DFT results

The reaction Al* + F* + Al(CH3)3(g) → Al(CH3)* + AlF(CH3)2(g) at a top Al atom (originally bonded to 2 O and 2 F) on amorphous Al2O3 surface with an F coverage of 7.2 nm⁻² (1.11 nm² cell) was studied in r²SCAN+rVV10 (remark: not checked against measurements; one patch of a glass that a learned potential made; the surface is metastable, as it has a lower form), where its reaction energy of the ligand uptake step equals -0.26 eV. The reaction Si-H + H2O → Si-OH + H2 of one molecule with one Si-H bond in silicon-rich hydrogenated amorphous silicon nitride (SiN:H) with 13% H (modelled as Si52N56H16) (at one 1.49 Å bond picked for a low transition state and for a low product, with the attacked Si bonded to 2 H and 2 N, and the leaving H to 1 Si) was studied in r²SCAN on r²SCAN+rVV10 geometries (remark: the same calculation in r2SCAN+rVV10 missed its lab check on reaction energies; the glass is a bond-switching model), where its energy change on reaction (starting from the free gas and the empty glass, by-product lost to the gas phase, negative if energetically favoured) equals -1.26 eV. Within HSE06 on r²SCAN geometries, an H atom (neighbours Ga at 1.71 Å (which has 3 O), Zn at 1.76 Å (3 O); nearest O at 2.60 and 2.73 Å) at an O vacancy holding one H (charge 0; as H on metal; the missing O was bonded to 1 In, 1 Ga and 2 Zn; nearest metals Ga at 1.8 Å, Zn at 2.1 Å, In at 2.4 Å, Zn at 2.6 Å and Ga at 2.6 Å) in amorphous InGaZnO4 (cooled at 270 K/ps) (remark: not checked against measurements; a learned potential made the glass; this form is never the stable one in HSE06) is found to have a ¹H isotropic hyperfine parameter a of 21.9 MHz, a ¹H hyperfine interaction along the principal axis of weakest coupling of 19.3 MHz, a ¹H A-tensor principal value (middle by absolute value) of 20.0 MHz and a principal hyperfine parameter A_ii of ¹H (largest in magnitude) of 26.3 MHz. Within harmonic transition-state theory on optB88-vdW//rev-vdW-DF2, the reaction CH3CH2C(C)(O)CHCHC* → CH3CH2C(O)CHCHC* + C* on Rh(211) (remark: the same calculation in rev-vdW-DF2 missed its lab check on barriers) is found to have a log₁₀ of the forward rate constant k_f (s⁻¹) at 200 °C of 4.7, a log₁₀ of the forward rate constant k_f (s⁻¹) at 300 °C of 6.2, a log₁₀ of the forward rate constant k_f (s⁻¹) at 400 °C of 7.3 and a log₁₀(k_−1/s⁻¹), reverse step, per site with θ = 1 for each reacting adsorbate, T = 300 °C of 1.8. Within transition-state theory on ωB97M-V//PBE0-D3(BJ), the gas-phase reaction SnF4 + H2O → SnF3(OH) + HF (remark: not checked against measurements; the saddle lies below the separated products; the reactants first form a complex; the barrier from the reactants' complex may be much higher) is found to have a common logarithm of the pseudo-unimolecular rate constant in s⁻¹ at 200 °C with the co-reactant at 100 Pa of 3.4, a common logarithm of the pseudo-unimolecular rate constant in s⁻¹ at 300 °C with the co-reactant at 100 Pa of 3.4 and a common logarithm of the pseudo-unimolecular rate constant in s⁻¹ at 400 °C with the co-reactant at 100 Pa of 3.3. Within LDA on r²SCAN+rVV10 geometries, an m-HfO2 (001) slab in vacuum (P21/c, 6 cation layers) (2×1 cell, bare, doped with 2 La for Hf and 1 O vacancy per 53 Å² cell, dopants in the outermost cation layer) (remark: the same calculation in r2SCAN+rVV10 missed its lab check; includes a lasting rearrangement of the host; the doped film is only metastable with the dopants in the middle) is found to have a ΔE_seg referenced to the film's central layers (negative if exothermic) of -2.043 eV per La. Within RPBE ΔSCF on r²SCAN+rVV10 geometries, an O atom (in OH; bonded to H, and to Ta of the surface; donating an H bond to O; one of 2 alike) of reacted H2O2 (split into 2 × OH (on Ta)) on uncovered, distorted (100) face of TaN in its cubic phase (coverage 0.65 per nm²) (remark: not checked against measurements; the thin slab distorts; the surface is metastable, as it has a lower form; the slab is probably too thin, so it may be 0.4 eV off; other products may be lower) is found to have a ΔBE(O 1s) vs. O bonded to H and O in H2O2(g), adsorbate-free work function added of -6.71 eV. atomic N adsorbed on bare β-Ga2O3(010) (coverage 0.73 per nm²) was studied in HSE06-D3//r²SCAN+rVV10 (remark: not checked against measurements; the surface is metastable, as it has a lower form; a bond of the surface opens), where its E_ads (negative for stable adsorption) equals -2.37 eV and its energy of adsorption from half an isolated N2 molecule equals 2.54 eV. A substitutional Co impurity in Ge (net spin 2 μB at charge -1 and 3 μB at charge -2) was studied in HSE06 (remark: this level is far from its measurements), where its ΔQ in the one-dimensional configuration coordinate diagram (-1/-2) equals 1.29 amu^½ Å and its maximum atomic displacement between charge states -1 and -2 equals 0.05 Å. Ge-doped tetragonal Hf0.5Zr0.5O2 (P42/nmc) with 6.25% of the cation sites substituted (clamped to the polar phase's (001) plane at +1% biaxial strain, in its own lowest orientation, one quasi-random Hf15Zr15Ge2O64 cell) was studied in r²SCAN+rVV10 (remark: not checked against measurements; the tetragonal cell is distorted, and is tetragonal only on average), where its pseudocubic lattice parameter, shortest axis equals 5.038 Å, its b_pc (a_pc ≤ b_pc ≤ c_pc) equals 5.068 Å and its longest pseudocubic lattice parameter equals 5.330 Å. amorphous silicon oxycarbide with 9% C and without H, containing one interstitial La atom (charge +1, mean over cells' lowest sites) was studied in r2SCAN (remark: this method missed its lab check; the glass is a bond-switching model), where its nearest-neighbor distance of La equals 2.24 Å. Within r2SCAN, N in an interstitial position in anatase (TiO2) (remark: this charge state isn't settled) is found to have a QTAIM charge of the N atom with the defect in the +5 charge state of 0.92 e, a QTAIM charge of the N atom with the defect in the +3 charge state of 0.58 e, a QTAIM charge of the N atom with the defect in the +2 charge state of 0.27 e and a QTAIM charge of the N atom with the defect in the -1 charge state of -0.70 e. HNMe2 adsorbed on α-cristobalite SiO2(101) with 2.4 OSiMe3 and 2.4 OH per nm² (coverage 0.61 per nm², intact) was studied in rev-vdW-DF2//r²SCAN+rVV10 (remark: not checked against measurements; distant slab atoms move, so it may depend on the cell's size; one of several forms of this termination), where its E_ads (negative for stable adsorption) equals -0.65 eV. A substitutional Ta impurity in hcp Co [P6_3/mmc, no. 194] was studied in RPBE (remark: this method missed its lab check), where its isotropic elastic dipole (positive for lattice expansion) equals 7.3 eV. A substitutional K impurity at the C site in zinc-blende SiC was studied in r²SCAN with HSE06 band edges (remark: an unsure finite-size correction), where its ZPL energy for hole capture by the +2 charge state equals 1.30 eV, its lattice reorganization energy λ (h⁺ capture, initial q = +2) equals 0.22 eV, its average phonon energy for hole capture in charge state +2 equals 77 meV, its lower bound on the HR factor for hole capture at charge +2 equals 2.8, its classical barrier for nonradiative hole capture in charge state +2 equals 1.34 eV and its PL FWHM (300 K, hole capture, initial charge +2) equals 0.32 eV. B on Si's site next to C on Si's site in β-Si3N4 [P63/m] (charge 0, spin 1/2, about C1 symmetry) was studied in HSE06, where its total boron spin population equals 0.00 electrons, its total carbon spin population equals 0.00 electrons, its total nitrogen spin population equals 0.98 electrons and its total silicon spin population equals 0.02 electrons. wurtzite-type ZnO with beryllium substituted on 8.33% of the cation sites ((0001) film at 0% biaxial strain, one quasi-random Zn44Be4O48 cell) was studied in LDA (remark: not checked against measurements), where its unit-cell dimension a equals 3.141 Å and its c-axis length equals 5.081 Å. Within ωB97M-V/SMD//B3LYP-D4, the aqueous cleavage of the In-P bond of InCl2(H2O)-PH2 (a cluster model of InP) by HF (3 further explicit waters, etchant at 1 mol/L, a path on which the metal first binds the new group) (remark: this method missed its lab check; the metal has fewer neighbors than in many solids, so may react far more easily than its film; the metal may hold too few waters; ωB97M-V's barriers on metals are below measured ones) is found to have a ΔG‡ at 25 °C (maximum rise in G from the reactants or any prior minimum) of 66.2 kJ mol⁻¹ and a log₁₀(k_TST/s⁻¹) per bond (25 °C, [etchant] = 1 M) of 1.2. A boron–nitrogen divacancy in BN [F-43m, no. 216] (charge +2, spin 1, about C3v symmetry) was studied in HSE06 (remark: such values missed their lab check; not corrected for spin contamination), where its electron spin dipole-dipole part of the fine-structure parameter D equals 4052 MHz and its magnitude of the spin-spin contribution to the fine-structure parameter E equals 0.00 MHz. An O atom (bonded to 4 Zn; to 5 Zn without the defect; 2.97 Å from the defect) at an O vacancy (charge 0; the missing O was bonded to 4 Zn; nearest metals Zn at 1.5 Å, Zn at 1.7 Å, Zn at 2.0 Å, Zn at 2.1 Å and Zn at 2.8 Å) in amorphous Ga-Zn mixed oxide with a molar Ga-to-Zn ratio of 1:5 was studied in r2SCAN (remark: such values missed their lab check; a learned potential made the glass), where its NQCC C_Q for ¹⁷O equals -2.45 MHz and its asymmetry parameter of the nuclear quadrupole interaction equals 0.59. N atom adsorption on the (100) surface of Cu [Fm-3m, no. 225] (unreconstructed, with the step along [011], on the vicinal (9 -1 1) surface with terraces 11.4 Å wide, one N per 7.6 Å of step, with N at the step, bonded to 2 Cu of the terrace, 2 Cu of the step's foot and 1 Cu beneath the surface) was studied in PBEsol (remark: not checked against measurements; on a coarse k-mesh; may be a saddle), where its relative energy (lowest-energy step site set to zero) equals 0.24 eV. Within RPBE, Cl in place of Al at the Σ = 9 (221) symmetric tilt grain boundary (tilt axis [1-10]) in CsCl-type RuAl (solute concentration at the boundary of 1 atom/0.80 nm²) (remark: not checked against measurements) is found to have an E_seg,min (from a substitutional site in bulk RuAl, negative if bound) of -1.09 eV. Within RPBE, an isolated Mo adatom on Hf(0001) (remark: the same calculation in r2SCAN+rVV10 missed its lab check on barriers; functionals disagree on its spin; the slab's magnetism may be an artefact) is found to have an activation energy for adatom hopping along the easiest direction of 0.113 eV. Within r²SCAN molecular dynamics, one impact of a neutral 8 eV He atom on pristine W(100) (incident along the normal, on a line that passes 1.46 Å from W at the top and 1.59 Å from W at the top, slab at 0 K, depths below the host's highest atom, negative above it) (remark: one trajectory, not a mean) is found to have a potential energy change at 0.7 fs of 0.06 eV, a potential energy change at 4 fs of 0.21 eV, a potential energy change at 7.4 fs of 0.62 eV, a potential energy change at 10.9 fs of 1.62 eV, a potential energy change at 14.9 fs of 4.15 eV and a potential energy change at 20.5 fs of 5.92 eV. polar orthorhombic (Pca21) HfO2 with Sr on 3.12% of the cation sites and compensating vacancies on 1.56% of the O sites ((111) film at +1% biaxial strain, one quasi-random Hf31SrO63 cell, uniform polarization reversal through the tetragonal structure) was studied in PBEsol (remark: the same calculation in r2SCAN+rVV10 missed its lab check; the tetragonal structure is distorted; real films switch at far lower fields), where its E_c (intrinsic, max. path slope, forward) equals 15.8 MV/cm and its theoretical intrinsic coercivity from the steepest slope of the polarization-reversal path, backward equals 8.5 MV/cm. Within r2SCAN, an In atom (with a share of the trapped electrons; neighbours O at 2.16, 2.22, 2.26, 2.26 and 2.34 Å; nearest metal Zn at 3.12 Å; 5.85 Å from the defect) at interstitial H (charge -1; as a hydroxyl; nearest metals In at 2.6 Å, In at 2.7 Å, In at 2.8 Å, In at 2.9 Å and In at 2.9 Å) in amorphous In-Zn mixed oxide with a molar In-to-Zn ratio of 5:1 (remark: a learned potential made the glass; it may ionize in a larger cell; metals trap two of the electrons, and in HSE06 such forms are almost never as stable as charge +1; includes a lasting rearrangement of the glass) is found to have a s-electron gain inside the atomic sphere vs. the same atom with no defect of 0.08. Within ωB97M-V//ωB97X-D3(BJ), gaseous FeI2(CO)2⁺ (quartet, rearranged, cation of: dicarbonyldiiodoiron) (remark: spin-contaminated) is found to have a quartet-to-sextet electronic energy change of 0.16 eV. gaseous SiH3(NHMe) (name: (methylamino)silane) was studied in PBE0-D3(BJ)//ωB97X-D3(BJ) (remark: not checked against measurements), where its vertical ionisation energy (VIE) equals 8.95 eV and its adiabatic ionization energy (AIE) equals 8.48 eV. H interstitial in amorphous In-Zn-O (In:Zn = 1:3) (mean over samples) was studied in HISS (remark: a learned potential made the glass; not checked against measurements; some of its traps are shallow in r2SCAN, and may ionise in a larger cell), where its thermodynamic (+1/-1) level measured downwards from the conduction band minimum, with the site optimized separately for each charge state equals -0.64 eV. Al(NMe2)3 adsorbed on Ru(0001), with a quarter layer of O in hcp hollows (2×2) (coverage 0.99 per nm², intact) was studied in r²SCAN+rVV10 (remark: not checked against measurements; counts from the monomer, though the vapour can be largely dimers), where its E_ads (negative for stable adsorption) equals -3.31 eV. an adlayer of atomic C on Si-terminated TiSi(210) (axes b < c < a) (0.97 nm² cell) was studied in rev-vdW-DF2 (remark: not checked against measurements), where its mean energy of formation per adsorbate from CH4(g) and H2(g) at 1.0 per nm² equals 1.93 eV. Within r²SCAN-D4//ωB97X-D3(BJ), gaseous HfCl(NH2)3 (name: triamidochlorohafnium) (remark: not checked against measurements) is found to have a vertical ionisation energy (VIE) of 8.85 eV and an adiabatic ionization energy (AIE) of 8.38 eV.